Calculated properties

Q: What does transition-state theory on HSE06-D3(BJ)//r²SCAN+rVV10 with a ωB97M-V cluster correction give for the etch step (*Ge)(*GeH)2GeF + HCl(g) → (*GeH)2GeClF + *GeH (HCl breaking the Ge-Ge back bond) on Ge(110) with a monolayer of H (one on each outermost Ge atom) (1.36 nm² surface cell) (remark: r2SCAN+rVV10 missed its lab check on barriers)?
A: The decadic logarithm of the barrier-crossing frequency per vacant site in s⁻¹ from the gas at 1 Torr and 25 °C is -26.5, the decadic logarithm of the barrier-crossing frequency per vacant site in s⁻¹ from the gas at 1 Torr and 250 °C is -13.7, the decadic logarithm of the barrier-crossing frequency per vacant site in s⁻¹ from the gas at 1 Torr and 600 °C is -6.7, the log₁₀ of the surface reaction rate constant k (s⁻¹) from the adsorbed state at 25 °C is -21.8, the log₁₀ of the surface reaction rate constant k (s⁻¹) from the adsorbed state at 250 °C is -7.1 and the log₁₀ of the surface reaction rate constant k (s⁻¹) from the adsorbed state at 600 °C is 0.7.

Q: What does transition-state theory on r²SCAN+rVV10 give for the reaction H2S(g) → SH* + H* (dissociative adsorption; SH goes to the In atom and H to the As atom) at a threefold atom at the trench's edge and the dimer atom that it bears (bare In and bare As) on clean InAs(001)-β2(2×4) (2.96 nm² surface cell) (remark: this method missed its lab check on barriers)?
A: The log10 of the number of barrier crossings per second per free site from the gas at 1 Torr, 400 °C is 2.5, the log10 of the number of barrier crossings per second per free site from the gas at 1 Torr, 550 °C is 2.5, the log10 of the number of barrier crossings per second per free site from the gas at 1 Torr, 700 °C is 2.6, the log10 k (s⁻¹) for barrier crossing from the adsorbed state, 400 °C is 7.9, the log10 k (s⁻¹) for barrier crossing from the adsorbed state, 550 °C is 8.8 and the log10 k (s⁻¹) for barrier crossing from the adsorbed state, 700 °C is 9.3.

Task: estimate the transition-state theory on rev-vdW-DF2//r²SCAN+rVV10 result for the reaction N-AlMe(OiPr)* + N2H4 → N-Al(OiPr)(NHNH2)* + CH4 (co-reactant's ligand exchange; following N-H* + AlMe2(OiPr) → N-AlMe(OiPr)* + CH4; the grafted Al is bonded to one N and two NH2 of the surface) on β-Si3N4(0001) terminated with 6.0 NH2 and 6.0 NH groups per nm² (1.50 nm² supercell) (remark: r2SCAN+rVV10 missed its lab check on barriers; a lower path may exist).
Answer: log10 of the number of barrier crossings per second per free site from the gas at 1 Torr and 100 °C -6.4, log10 of the number of barrier crossings per second per free site from the gas at 1 Torr and 200 °C -4.4, log10 of the number of barrier crossings per second per free site from the gas at 1 Torr and 300 °C -3.0, log10 of the number of barrier crossings per second per free site from the gas at 1 Torr and 400 °C -2.1, log10 k for the surface reaction of the adsorbed reactant (k in s⁻¹, 100 °C) -1.9 and log10 k for the surface reaction of the adsorbed reactant (k in s⁻¹, 200 °C) 1.3

Q: What does transition-state theory on RPBE//r²SCAN+rVV10 give for the ligand transfer F* + AlCl2(CH3) → Cl* + AlFCl(CH3), which hands Cl to a top Si atom (originally bonded to 3 O and 1 F) on amorphous SiO2 with 4.1 F per nm² (1.45 nm² cell) (remark: r2SCAN+rVV10 missed its lab check on barriers; a higher saddle may lie on the way; one patch of a glass that a learned potential made; the surface is metastable, as it has a lower form)?
A: The common logarithm of the reaction frequency per free site in s⁻¹ at 150 °C, gas supplied at 1 Torr is -11.7, the common logarithm of the reaction frequency per free site in s⁻¹ at 250 °C, gas supplied at 1 Torr is -9.4 and the common logarithm of the reaction frequency per free site in s⁻¹ at 350 °C, gas supplied at 1 Torr is -7.9.

Task: estimate the transition-state theory on r²SCAN+rVV10 result for the reaction SiH2Cl2(g) + H* → SiH2Cl* + HCl(g) (exchange with a surface group; the molecule's Cl atom bonds to the surface group's H atom, and the rest of the molecule stays on the surface) at a surface N atom on AlN(000-1) covered with H (three-quarter H coverage of the outermost atoms, 1.00 nm² cell) (remark: not checked against measurements; a higher saddle may lie on the way).
Answer: log10 of the number of barrier crossings per second per free site from the gas at 1 Torr and 1100 °C -4.1, log10 of the number of barrier crossings per second per free site from the gas at 1 Torr and 1350 °C -3.1, log10 of the number of barrier crossings per second per free site from the gas at 1 Torr and 1600 °C -2.4, log10 k for the surface reaction of the adsorbed reactant (k in s⁻¹, 1100 °C) 2.5, log10 k for the surface reaction of the adsorbed reactant (k in s⁻¹, 1350 °C) 4.2 and log10 k for the surface reaction of the adsorbed reactant (k in s⁻¹, 1600 °C) 5.5

Q: What does transition-state theory on r²SCAN+rVV10 give for the ligand transfer F* + SiH4 → H* + SiH3F, which hands H to a top Ga atom (originally bonded to 3 F and 2 O) on fluorinated β-Ga2O3(010) with 11.6 F/nm² (1.37 nm² surface cell) (remark: this method missed its lab check on barriers; the surface is metastable, as it has a lower form)?
A: The common logarithm of the reaction frequency per free site in s⁻¹ at 150 °C, gas supplied at 1 Torr is 3.9, the common logarithm of the reaction frequency per free site in s⁻¹ at 250 °C, gas supplied at 1 Torr is 3.7, the common logarithm of the reaction frequency per free site in s⁻¹ at 350 °C, gas supplied at 1 Torr is 3.6, the log10 k (k in s⁻¹) at 150 °C, starting from the adsorbed state is 7.0, the log10 k (k in s⁻¹) at 250 °C, starting from the adsorbed state is 8.1 and the log10 k (k in s⁻¹) at 350 °C, starting from the adsorbed state is 8.8.

Task: estimate the transition-state theory on RPBE//r²SCAN+rVV10 result for the etch step (*Si)2(*SiH)Si• + IF5(g) → (*Si)2(*SiH)SiF + IF4(g) (the dangling bond taking F from IF5) on (100) silicon with a 2×1 dimer reconstruction and every dimer atom singly H-terminated (1.18 nm² surface cell) (remark: r2SCAN+rVV10 missed its lab check on barriers; semilocal DFT tends to lower or remove radicals' barriers).
Answer: decadic logarithm of the barrier-crossing frequency per vacant site in s⁻¹ from the gas at 1 Torr and 25 °C 1.1, decadic logarithm of the barrier-crossing frequency per vacant site in s⁻¹ from the gas at 1 Torr and 250 °C 1.6 and decadic logarithm of the barrier-crossing frequency per vacant site in s⁻¹ from the gas at 1 Torr and 600 °C 2.1

Q: What does transition-state theory on r²SCAN+rVV10 give for the reaction Bi(CH3)3(g) → Bi(CH3)2* + CH3* (dissociative adsorption; Bi(CH3)2 goes to the Sb atom and CH3 to the Ga atom) at two bonded surface atoms (bare Ga and bare Sb) on clean GaSb(110) (1.58 nm² cell) (remark: this method missed its lab check on barriers; a higher saddle may lie on the way)?
A: The log10 of the number of barrier crossings per second per free site from the gas at 1 Torr, 400 °C is -2.5, the log10 of the number of barrier crossings per second per free site from the gas at 1 Torr, 550 °C is -1.8, the log10 of the number of barrier crossings per second per free site from the gas at 1 Torr, 700 °C is -1.2, the log10 k (s⁻¹) for barrier crossing from the adsorbed state, 400 °C is 3.7, the log10 k (s⁻¹) for barrier crossing from the adsorbed state, 550 °C is 5.4 and the log10 k (s⁻¹) for barrier crossing from the adsorbed state, 700 °C is 6.6.